Zr2AlGe [P21/m] by r2SCAN meta-GGA -> volume 19.2 Å³/atom